A Zn atom (bonded to 5 O at 2.01 to 2.40 Å) in a-InGaZnO (In:Ga:Zn = 1:1:2) (quenched sample no. 2, free of defects) was studied in r2SCAN (remark: such values missed their lab check; a learned potential made the glass), where its ⁶⁷Zn C_Q equals 6.7 MHz and its asymmetry parameter η of the electric field gradient tensor equals 0.71. A Zn atom (bonded to 4 O; 2.11 Å from the defect) at an O vacancy (charge +2; the missing O was bonded to 2 In and 1 Zn; nearest metals Zn at 2.1 Å, In at 2.2 Å, In at 2.3 Å, In at 3.3 Å and Zn at 3.5 Å) in a-InGaZnO (In:Ga:Zn = 2:1:3) was studied in r2SCAN (remark: such values missed their lab check; a learned potential made the glass), where its ⁶⁷Zn C_Q equals 42.5 MHz and its asymmetry parameter η of the electric field gradient tensor equals 0.59. Within HSE06 on r2SCAN geometries, a Zn atom (bonded to 4 O at 1.95 to 2.01 Å) in amorphous InGaZnO<sub>4</sub> (a-InGaZnO<sub>4</sub>) (quenched sample no. 7, free of defects) (remark: such values missed their lab check; a learned potential made the glass) is found to have a ⁶⁷Zn C_Q of 20.8 MHz. A Zn atom (neighbours O at 1.93, 1.95 and 2.00 Å; H at 1.69 Å; nearest metal Zn at 2.85 Å; 1.69 Å from the defect) at an O vacancy holding one H (charge +1; as H on metal; the missing O was bonded to 2 In and 2 Zn; nearest metals Zn at 1.8 Å, In at 2.2 Å, In at 2.4 Å, Zn at 2.6 Å and Zn at 3.0 Å) in amorphous oxide of In and Zn in the atomic ratio 1:3 was studied in LAK on r2SCAN geometries (remark: such values missed their lab check; a learned potential made the glass), where its ⁶⁷Zn C_Q equals -17.6 MHz and its asymmetry parameter η of the electric field gradient tensor equals 0.18. Within HSE06 on r2SCAN geometries, a Zn atom (bonded to 4 O; 3.89 Å from the defect) at an O vacancy (charge 0; the missing O was bonded to 2 Ga and 1 Zn; nearest metals Ga at 1.5 Å, Ga at 1.6 Å, Zn at 2.0 Å, Zn at 2.7 Å and Zn at 3.6 Å) in amorphous oxide of Ga and Zn in the atomic ratio 1:2 (remark: such values missed their lab check; a learned potential made the glass) is found to have a ⁶⁷Zn C_Q of 12.4 MHz. Within HSE06 on r2SCAN geometries, a Zn atom (bonded to 4 O at 1.94 to 2.03 Å) in a-InGaZnO (In:Ga:Zn = 5:1:6) (quenched sample no. 1, free of defects) (remark: such values missed their lab check; a learned potential made the glass) is found to have a ⁶⁷Zn C_Q of -14.0 MHz. A Zn atom (bonded to 4 O; 3.19 Å from the defect) at interstitial H (charge -1; as a hydroxyl; nearest metals Zn at 2.5 Å, Zn at 2.5 Å, Zn at 2.7 Å, In at 2.9 Å and Zn at 3.1 Å) in amorphous In-Zn oxide (In:Zn = 1:2) was studied in HSE06 on r2SCAN geometries (remark: such values missed their lab check; a learned potential made the glass; it may ionize in a larger cell; metals trap two of the electrons, and in HSE06 such forms are almost never as stable as charge +1; includes a lasting rearrangement of the glass), where its ⁶⁷Zn C_Q equals 28.5 MHz. Within LAK on r2SCAN geometries, a Zn atom (bonded to 4 O at 1.88 to 2.12 Å) in a-InGaZnO (In:Ga:Zn = 2:2:1) (quenched sample no. 2, free of defects) (remark: such values missed their lab check; a learned potential made the glass; the sign means little, as η is near 1) is found to have a ⁶⁷Zn C_Q of 23.0 MHz. Within r2SCAN with semicore states, a Zn atom (bonded to 5 O at 1.99 to 2.22 Å) in a-InGaZnO (In:Ga:Zn = 2:3:1) (quenched sample no. 2, free of defects) (remark: such values missed their lab check; a learned potential made the glass) is found to have a ⁶⁷Zn C_Q of 28.2 MHz. A Zn atom (bonded to 4 O at 1.91 to 2.04 Å) in a-InGaZnO (In:Ga:Zn = 4:2:3) (quenched sample no. 5, free of defects) was studied in r2SCAN with semicore states (remark: such values missed their lab check; a learned potential made the glass), where its ⁶⁷Zn C_Q equals -18.6 MHz. Within LAK on r2SCAN geometries, a Zn atom (bonded to 5 O; to 3 O without the defect; 2.40 Å from the defect) at an O vacancy (charge +2; the missing O was bonded to 1 In, 1 Ga and 1 Zn; nearest metals Zn at 2.4 Å, In at 2.5 Å, Ga at 2.8 Å, Zn at 3.1 Å and Zn at 3.3 Å) in a-InGaZnO (In:Ga:Zn = 1:3:2) (remark: such values missed their lab check; a learned potential made the glass) is found to have a ⁶⁷Zn C_Q of 22.2 MHz. A Zn atom (bonded to 4 O; 2.66 Å from the defect) at interstitial H (charge -1; as a hydroxyl; nearest metals In at 2.5 Å, Zn at 2.7 Å, Zn at 2.7 Å, Zn at 2.7 Å and Zn at 2.7 Å) in a-InGaZnO (In:Ga:Zn = 1:1:4) was studied in r2SCAN (remark: such values missed their lab check; a learned potential made the glass; metals trap two of the electrons, and in HSE06 such forms are almost never as stable as charge +1; includes a lasting rearrangement of the glass; the sign means little, as η is near 1), where its ⁶⁷Zn C_Q equals -22.4 MHz and its asymmetry parameter η of the electric field gradient tensor equals 0.96. A Zn atom (bonded to 4 O; 3.96 Å from the defect) at an O vacancy holding two H (charge 0; as two H on metals; the missing O was bonded to 1 In, 1 Ga and 2 Zn; nearest metals Zn at 2.0 Å, Zn at 2.0 Å, Ga at 2.5 Å, In at 2.8 Å and Zn at 3.1 Å) in a-InGaZnO (In:Ga:Zn = 2:1:2) was studied in r2SCAN (remark: such values missed their lab check; a learned potential made the glass; includes a lasting rearrangement of the glass), where its ⁶⁷Zn C_Q equals -21.9 MHz and its asymmetry parameter η of the electric field gradient tensor equals 0.77.